Simulation summary

An H atom (neighbours In at 1.84 Å (which has 4 O), In at 1.96 Å (5 O); nearest O at 2.62 and 2.68 Å) at an O vacancy holding two H (charge 0; as one H on metal and a hydroxyl; the missing O was bonded to 3 In; nearest metals In at 2.0 Å, In at 2.2 Å, In at 2.3 Å, Zn at 3.0 Å and In at 3.2 Å) in amorphous InGaZnO4 was studied in DFT (r2SCAN) (remark: such values missed their lab check, which had only other elements; a learned potential made the glass; includes a lasting rearrangement of the glass), where its quadrupolar coupling C_Q(²H) equals 0.060 MHz and its asymmetry parameter of the nuclear quadrupole interaction equals 0.17.

An H atom (of a hydroxyl; nearest O at 0.985 and 1.84 Å; its O has In at 2.13 Å (which has 6 O), In at 2.16 Å (6 O)) at interstitial H (charge +1; as a hydroxyl; nearest metals In at 2.5 Å, In at 2.6 Å, In at 2.7 Å, In at 2.7 Å and Ga at 3.2 Å) in amorphous InGaO_x (In/Ga = 2/1) was studied in DFT (r2SCAN) (remark: such values missed their lab check, which had only other elements; a learned potential made the glass), where its quadrupolar coupling C_Q(²H) equals 0.233 MHz and its asymmetry parameter of the nuclear quadrupole interaction equals 0.05.

An H atom (neighbours Ga at 1.65 Å (which has 3 O), In at 1.89 Å (4 O); nearest O at 2.80 and 2.82 Å) at an O vacancy holding one H (charge +1; as H on metal; the missing O was bonded to 1 In and 2 Ga; nearest metals Ga at 1.6 Å, In at 2.2 Å, Ga at 2.8 Å, In at 3.4 Å and Ga at 3.6 Å) in amorphous InGaO_x (In/Ga = 1/1) was studied in DFT (r2SCAN) (remark: such values missed their lab check, which had only other elements; a learned potential made the glass; includes a lasting rearrangement of the glass), where its quadrupolar coupling C_Q(²H) equals 0.090 MHz and its asymmetry parameter of the nuclear quadrupole interaction equals 0.10.

Within LAK on r2SCAN geometries, an H atom (neighbours Ga at 1.61 Å (which has 4 O), Ga at 2.03 Å (3 O); nearest O at 2.47 and 2.53 Å; H at 2.19 Å) at an O vacancy holding two H (charge 0; as two H on metals; the missing O was bonded to 2 Ga and 1 Zn; nearest metals Ga at 1.8 Å, Ga at 1.9 Å, Zn at 2.4 Å, Zn at 2.6 Å and Ga at 3.4 Å) in amorphous GaZnO_x (Ga/Zn = 1/1) (remark: such values missed their lab check, which had only other elements; a learned potential made the glass; includes a lasting rearrangement of the glass) is found to have a quadrupolar coupling C_Q(²H) of 0.083 MHz and an asymmetry parameter of the nuclear quadrupole interaction of 0.15.

An H atom (neighbours In at 1.86 Å (which has 4 O), In at 1.94 Å (4 O); nearest O at 2.80 and 2.86 Å) at an O vacancy holding one H (charge -1; as H on metal; the missing O was bonded to 4 In; nearest metals In at 2.0 Å, In at 2.4 Å, Zn at 2.6 Å, In at 2.8 Å and In at 2.8 Å) in a-In–Ga–Zn–O with cation ratio In:Ga:Zn = 10:1:1 was studied in LAK on r2SCAN geometries (remark: such values missed their lab check, which had only other elements; a learned potential made the glass; it may ionize in a larger cell; metals trap two of the electrons, and in HSE06 such forms are almost never as stable as charge +1; includes a lasting rearrangement of the glass), where its quadrupolar coupling C_Q(²H) equals 0.069 MHz and its asymmetry parameter of the nuclear quadrupole interaction equals 0.12.

Within LAK on r2SCAN geometries, an H atom (neighbours Zn at 1.70 Å (which has 3 O), Ga at 1.73 Å (4 O); nearest O at 2.35 and 2.50 Å) at interstitial H (charge -1; as H on metal; nearest metals Zn at 1.7 Å, Ga at 1.7 Å, Ga at 2.6 Å, Ga at 2.6 Å and Ga at 3.3 Å) in amorphous GaZnO_x (Ga/Zn = 5/1) (remark: such values missed their lab check, which had only other elements; a learned potential made the glass; usually not the lowest form at this charge) is found to have a quadrupolar coupling C_Q(²H) of 0.057 MHz and an asymmetry parameter of the nuclear quadrupole interaction of 0.39.

An H atom (of a hydroxyl; nearest O at 0.979 and 1.85 Å; its O has In at 2.17 Å (which has 5 O), In at 2.19 Å (6 O)) at an O vacancy holding two H (charge +2; as one H on metal and a hydroxyl; the missing O was bonded to 2 Ga; nearest metals Ga at 1.8 Å, Ga at 2.0 Å, Ga at 2.7 Å, In at 3.3 Å and In at 3.5 Å) in amorphous InGaO_x (In/Ga = 1/2) was studied in HSE06 on r2SCAN geometries (remark: such values missed their lab check, which had only other elements; a learned potential made the glass), where its quadrupolar coupling C_Q(²H) equals 0.252 MHz and its asymmetry parameter of the nuclear quadrupole interaction equals 0.06.

Within HSE06 on r2SCAN geometries, an H atom (neighbours Ga at 1.53 Å (which has 3 O); nearest O at 2.55 and 2.58 Å) at an O vacancy holding one H (charge -1; as H on metal; the missing O was bonded to 3 Ga; nearest metals Ga at 1.6 Å, Ga at 1.7 Å, Ga at 2.1 Å, Ga at 3.4 Å and Ga at 3.5 Å) in a-In–Ga–Zn–O with cation ratio In:Ga:Zn = 1:4:1 (remark: such values missed their lab check, which had only other elements; a learned potential made the glass; metals trap two of the electrons, and in HSE06 such forms are almost never as stable as charge +1) is found to have a quadrupolar coupling C_Q(²H) of 0.081 MHz and an asymmetry parameter of the nuclear quadrupole interaction of 0.05.

An H atom (of a hydroxyl; nearest O at 0.970 and 2.20 Å; its O has Ga at 1.93 Å (which has 5 O), Ga at 1.93 Å (4 O)) at interstitial H (charge +1; as a hydroxyl; nearest metals Ga at 2.5 Å, Ga at 2.5 Å, Zn at 2.9 Å, In at 3.0 Å and In at 4.0 Å) in a-In–Ga–Zn–O with cation ratio In:Ga:Zn = 1:2:1 was studied in HSE06 on r2SCAN geometries (remark: such values missed their lab check, which had only other elements; a learned potential made the glass; includes a lasting rearrangement of the glass), where its quadrupolar coupling C_Q(²H) equals 0.283 MHz and its asymmetry parameter of the nuclear quadrupole interaction equals 0.09.

An H atom (of a hydroxyl; nearest O at 0.996 and 1.68 Å; its O has In at 2.24 Å (which has 6 O), In at 2.28 Å (6 O), In at 2.34 Å (6 O)) at interstitial H (charge +1; as a hydroxyl; nearest metals Zn at 2.4 Å, In at 2.5 Å, In at 2.6 Å, In at 2.7 Å and In at 3.0 Å) in a-In–Ga–Zn–O with cation ratio In:Ga:Zn = 5:1:6 was studied in LAK on r2SCAN geometries (remark: such values missed their lab check, which had only other elements; a learned potential made the glass; the structure isn't a minimum in HSE06), where its quadrupolar coupling C_Q(²H) equals 0.198 MHz and its asymmetry parameter of the nuclear quadrupole interaction equals 0.02.

An H atom (of a hydroxyl; nearest O at 0.970 and 2.29 Å; its O has In at 2.21 Å (which has 5 O), In at 2.24 Å (6 O), In at 2.25 Å (6 O)) at an O vacancy holding two H (charge +2; as one H on metal and a hydroxyl; the missing O was bonded to 3 In and 1 Ga; nearest metals In at 2.1 Å, Ga at 2.2 Å, In at 2.2 Å, In at 2.5 Å and In at 3.4 Å) in amorphous In-Ga oxide (In:Ga = 3:1) was studied in DFT (r2SCAN) (remark: such values missed their lab check, which had only other elements; a learned potential made the glass), where its quadrupolar coupling C_Q(²H) equals 0.289 MHz and its asymmetry parameter of the nuclear quadrupole interaction equals 0.03.

An H atom (neighbours Zn at 1.66 Å (which has 4 O), In at 1.84 Å (4 O); nearest O at 2.56 and 2.67 Å) at an O vacancy holding two H (charge 0; as two H on metals; the missing O was bonded to 2 In and 1 Zn; nearest metals Zn at 1.8 Å, In at 1.9 Å, In at 2.4 Å, In at 3.1 Å and Zn at 3.6 Å) in amorphous InZnO_x (In/Zn = 1/2) was studied in LAK on r2SCAN geometries (remark: such values missed their lab check, which had only other elements; a learned potential made the glass), where its quadrupolar coupling C_Q(²H) equals 0.052 MHz and its asymmetry parameter of the nuclear quadrupole interaction equals 0.62.

An H atom (neighbours Ga at 1.65 Å (which has 3 O), Zn at 1.81 Å (3 O); nearest O at 2.81 and 2.81 Å) at an O vacancy holding one H (charge +1; as H on metal; the missing O was bonded to 1 Ga and 2 Zn; nearest metals Ga at 1.8 Å, Zn at 2.1 Å, Zn at 2.8 Å, Zn at 3.2 Å and Zn at 3.3 Å) in amorphous In-Ga-Zn oxide (In:Ga:Zn = 1:1:4) was studied in HSE06 on r2SCAN geometries (remark: such values missed their lab check, which had only other elements; a learned potential made the glass), where its quadrupolar coupling C_Q(²H) equals 0.067 MHz and its asymmetry parameter of the nuclear quadrupole interaction equals 0.31.

Within HSE06 on r2SCAN geometries, an H atom (of a hydroxyl; nearest O at 1.015 and 1.60 Å; its O has Ga at 1.88 Å (which has 4 O), Ga at 1.88 Å (5 O)) at interstitial H (charge -1; as a hydroxyl; nearest metals Ga at 2.4 Å, Ga at 2.4 Å, Ga at 2.5 Å, Ga at 3.0 Å and Ga at 3.2 Å) in amorphous Ga2O3 (remark: such values missed their lab check, which had only other elements; a learned potential made the glass; metals trap two of the electrons) is found to have a quadrupolar coupling C_Q(²H) of 0.159 MHz and an asymmetry parameter of the nuclear quadrupole interaction of 0.17.

Within HSE06 on r2SCAN geometries, an H atom (neighbours In at 1.86 Å (which has 4 O), In at 2.02 Å (5 O); nearest O at 2.47 and 2.57 Å) at interstitial H (charge -1; as H on metal; nearest metals In at 1.9 Å, In at 2.0 Å, In at 2.7 Å, In at 2.9 Å and In at 3.5 Å) in a-In–Ga–Zn–O with cation ratio In:Ga:Zn = 4:1:1 (remark: such values missed their lab check, which had only other elements; a learned potential made the glass; usually not the lowest form at this charge) is found to have a quadrupolar coupling C_Q(²H) of 0.038 MHz and an asymmetry parameter of the nuclear quadrupole interaction of 0.80.

Within HSE06 on r2SCAN geometries, an H atom (of a hydroxyl; nearest O at 0.979 and 2.10 Å; its O has Ga at 1.87 Å (which has 4 O), Zn at 2.06 Å (4 O), Ga at 2.32 Å (6 O)) at an O vacancy holding two H (charge +2; as one H on metal and a hydroxyl; the missing O was bonded to 2 Ga and 1 Zn; nearest metals Ga at 1.7 Å, Zn at 2.0 Å, Ga at 2.5 Å, Zn at 2.9 Å and Ga at 3.1 Å) in amorphous GaZnO_x (Ga/Zn = 2/1) (remark: such values missed their lab check, which had only other elements; a learned potential made the glass; includes a lasting rearrangement of the glass) is found to have a quadrupolar coupling C_Q(²H) of 0.256 MHz and an asymmetry parameter of the nuclear quadrupole interaction of 0.02.

Within HSE06 on r2SCAN geometries, an H atom (of a hydroxyl; nearest O at 0.990 and 1.84 Å; its O has Zn at 2.02 Å (which has 4 O), Zn at 2.06 Å (4 O), In at 2.20 Å (5 O)) at interstitial H (charge +1; as a hydroxyl; nearest metals Zn at 2.4 Å, Zn at 2.4 Å, Zn at 2.6 Å, Zn at 2.6 Å and In at 2.6 Å) in amorphous InZnO_x (In/Zn = 1/3) (remark: such values missed their lab check, which had only other elements; a learned potential made the glass) is found to have a quadrupolar coupling C_Q(²H) of 0.221 MHz and an asymmetry parameter of the nuclear quadrupole interaction of 0.05.

An H atom (neighbours Ga at 1.63 Å (which has 3 O), Zn at 1.92 Å (3 O); nearest O at 2.82 and 2.86 Å) at an O vacancy holding one H (charge +1; as H on metal; the missing O was bonded to 2 Ga and 1 Zn; nearest metals Ga at 1.8 Å, Zn at 2.2 Å, Ga at 2.9 Å, Zn at 3.1 Å and Zn at 3.2 Å) in a-In–Ga–Zn–O with cation ratio In:Ga:Zn = 1:1:2 was studied in HSE06 on r2SCAN geometries (remark: such values missed their lab check, which had only other elements; a learned potential made the glass; includes a lasting rearrangement of the glass), where its quadrupolar coupling C_Q(²H) equals 0.074 MHz and its asymmetry parameter of the nuclear quadrupole interaction equals 0.12.

An H atom (neighbours In at 1.80 Å (which has 5 O), In at 2.18 Å (5 O); nearest O at 2.56 and 2.65 Å) at interstitial H (charge -1; as H on metal; nearest metals In at 1.8 Å, In at 2.2 Å, In at 2.8 Å, Ga at 3.6 Å and In at 3.6 Å) in a-In–Ga–Zn–O with cation ratio In:Ga:Zn = 3:1:1 was studied in HSE06 on r2SCAN geometries (remark: such values missed their lab check, which had only other elements; a learned potential made the glass; the structure isn't a minimum in HSE06; usually not the lowest form at this charge; includes a lasting rearrangement of the glass), where its quadrupolar coupling C_Q(²H) equals 0.047 MHz and its asymmetry parameter of the nuclear quadrupole interaction equals 0.61.

An H atom (neighbours Ga at 1.69 Å (which has 3 O), Ga at 1.70 Å (3 O); nearest O at 2.70 and 2.78 Å) at an O vacancy holding two H (charge +2; as one H on metal and a hydroxyl; the missing O was bonded to 2 Ga and 1 Zn; nearest metals Ga at 1.8 Å, Ga at 1.9 Å, Zn at 2.6 Å, Zn at 3.2 Å and Ga at 3.4 Å) in a-In–Ga–Zn–O with cation ratio In:Ga:Zn = 1:3:6 was studied in DFT (r2SCAN) (remark: such values missed their lab check, which had only other elements; a learned potential made the glass), where its quadrupolar coupling C_Q(²H) equals 0.075 MHz and its asymmetry parameter of the nuclear quadrupole interaction equals 0.34.

An H atom (neighbours In at 1.87 Å (which has 5 O), In at 2.31 Å (4 O); nearest O at 2.59 and 2.67 Å) at an O vacancy holding two H (charge 0; as two H on metals; the missing O was bonded to 3 In and 1 Zn; nearest metals In at 2.0 Å, In at 2.1 Å, In at 2.4 Å, Zn at 2.7 Å and In at 3.3 Å) in amorphous InZnO_x (In/Zn = 2/1) was studied in HSE06 on r2SCAN geometries (remark: such values missed their lab check, which had only other elements; a learned potential made the glass), where its quadrupolar coupling C_Q(²H) equals 0.035 MHz and its asymmetry parameter of the nuclear quadrupole interaction equals 0.24.

An H atom (of a hydroxyl; nearest O at 0.996 and 1.73 Å; its O has Ga at 1.84 Å (which has 4 O), Ga at 1.88 Å (4 O)) at interstitial H (charge -1; as a hydroxyl; nearest metals Ga at 2.4 Å, Ga at 2.5 Å, Zn at 2.8 Å, Ga at 2.8 Å and Zn at 3.3 Å) in amorphous Ga-Zn oxide (Ga:Zn = 1:2) was studied in LAK on r2SCAN geometries (remark: such values missed their lab check, which had only other elements; a learned potential made the glass; it may ionize in a larger cell; metals trap two of the electrons, and in HSE06 such forms are almost never as stable as charge +1; includes a lasting rearrangement of the glass), where its quadrupolar coupling C_Q(²H) equals 0.204 MHz and its asymmetry parameter of the nuclear quadrupole interaction equals 0.10.

An H atom (neighbours Zn at 1.67 Å (which has 4 O), Zn at 1.78 Å (4 O), Zn at 2.18 Å (4 O); nearest O at 2.40 and 2.44 Å) at an O vacancy with one H 2.6 Å away (charge -1; as H on metal; the missing O was bonded to 3 In and 1 Zn; the metals nearest to the vacant site are In at 1.8 Å, Zn at 2.3 Å, In at 2.3 Å, In at 2.6 Å and Zn at 2.8 Å) in a-In–Ga–Zn–O with cation ratio In:Ga:Zn = 2:1:3 was studied in LAK on r2SCAN geometries (remark: such values missed their lab check, which had only other elements; a learned potential made the glass; it may ionize in a larger cell; metals trap two of the electrons, and in HSE06 such forms are almost never as stable as charge +1), where its quadrupolar coupling C_Q(²H) equals 0.046 MHz and its asymmetry parameter of the nuclear quadrupole interaction equals 0.81.

An H atom (neighbours Zn at 1.77 Å (which has 4 O), Zn at 1.78 Å (4 O); nearest O at 2.58 and 2.59 Å) at interstitial H (charge -1; as H on metal; nearest metals Zn at 1.8 Å, Zn at 1.8 Å, Zn at 2.6 Å, Zn at 2.8 Å and Zn at 2.8 Å) in amorphous GaZnO_x (Ga/Zn = 1/5) was studied in LAK on r2SCAN geometries (remark: such values missed their lab check, which had only other elements; a learned potential made the glass; usually not the lowest form at this charge), where its quadrupolar coupling C_Q(²H) equals 0.053 MHz and its asymmetry parameter of the nuclear quadrupole interaction equals 0.10.

An H atom (neighbours Zn at 1.68 Å (which has 3 O), Zn at 1.73 Å (3 O), In at 2.42 Å (5 O); nearest O at 2.99 and 3.04 Å) at an O vacancy holding one H (charge +1; as H on metal; the missing O was bonded to 1 In and 2 Zn; nearest metals Zn at 1.7 Å, Zn at 1.9 Å, In at 2.2 Å, Zn at 3.3 Å and Zn at 3.5 Å) in amorphous InZnO_x (In/Zn = 1/1) was studied in LAK on r2SCAN geometries (remark: such values missed their lab check, which had only other elements; a learned potential made the glass), where its quadrupolar coupling C_Q(²H) equals 0.058 MHz and its asymmetry parameter of the nuclear quadrupole interaction equals 0.56.

Within LAK on r2SCAN geometries, an H atom (neighbours Zn at 1.77 Å (which has 4 O), In at 1.85 Å (5 O); nearest O at 2.52 and 2.54 Å) at interstitial H (charge -1; as H on metal; nearest metals Zn at 1.8 Å, In at 1.8 Å, In at 2.7 Å, Zn at 3.3 Å and Zn at 3.3 Å) in amorphous In-Ga-Zn oxide (In:Ga:Zn = 3:2:1) (remark: such values missed their lab check, which had only other elements; a learned potential made the glass; usually not the lowest form at this charge) is found to have a quadrupolar coupling C_Q(²H) of 0.059 MHz and an asymmetry parameter of the nuclear quadrupole interaction of 0.32.

An H atom (neighbours Ga at 1.80 Å (which has 4 O), Ga at 1.81 Å (4 O); nearest O at 2.51 and 2.54 Å; H at 2.26 Å) at an O vacancy holding two H (charge +2; as one H on metal and a hydroxyl; the missing O was bonded to 1 In and 2 Ga; nearest metals Ga at 1.8 Å, Ga at 1.9 Å, In at 2.3 Å, Ga at 3.1 Å and Ga at 3.3 Å) in amorphous In-Ga oxide (In:Ga = 1:5) was studied in DFT (r2SCAN) (remark: such values missed their lab check, which had only other elements; a learned potential made the glass), where its quadrupolar coupling C_Q(²H) equals 0.062 MHz and its asymmetry parameter of the nuclear quadrupole interaction equals 0.06.

Within HSE06 on r2SCAN geometries, an H atom (neighbours Zn at 1.68 Å (which has 4 O), In at 1.94 Å (5 O); nearest O at 2.27 and 2.52 Å) at interstitial H (charge -1; as H on metal; nearest metals Zn at 1.7 Å, In at 1.9 Å, In at 2.7 Å, In at 3.3 Å and Ga at 3.3 Å) in a-In–Ga–Zn–O with cation ratio In:Ga:Zn = 5:1:3 (remark: such values missed their lab check, which had only other elements; a learned potential made the glass; usually not the lowest form at this charge; the sign means little, as η is near 1) is found to have a quadrupolar coupling C_Q(²H) of 0.038 MHz and an asymmetry parameter of the nuclear quadrupole interaction of 0.90.

An H atom (neighbours Zn at 1.63 Å (which has 3 O), In at 2.09 Å (4 O); nearest O at 2.82 and 2.85 Å) at an O vacancy holding two H (charge 0; as two H on metals; the missing O was bonded to 2 In and 2 Zn; nearest metals Zn at 2.1 Å, Zn at 2.1 Å, In at 2.2 Å, In at 2.8 Å and Zn at 3.2 Å) in amorphous InZnO_x (In/Zn = 1/5) was studied in DFT (r2SCAN) (remark: such values missed their lab check, which had only other elements; a learned potential made the glass), where its quadrupolar coupling C_Q(²H) equals 0.058 MHz and its asymmetry parameter of the nuclear quadrupole interaction equals 0.25.

An H atom (neighbours In at 1.84 Å (which has 5 O), Ga at 1.89 Å (5 O); nearest O at 2.35 and 2.48 Å) at interstitial H (charge -1; as H on metal; nearest metals In at 1.8 Å, Ga at 1.9 Å, Ga at 2.7 Å, Ga at 3.2 Å and In at 3.2 Å) in a-In–Ga–Zn–O with cation ratio In:Ga:Zn = 2:1:1 was studied in DFT (r2SCAN) (remark: such values missed their lab check, which had only other elements; a learned potential made the glass; the structure isn't a minimum in HSE06; usually not the lowest form at this charge; includes a lasting rearrangement of the glass), where its quadrupolar coupling C_Q(²H) equals 0.059 MHz and its asymmetry parameter of the nuclear quadrupole interaction equals 0.23.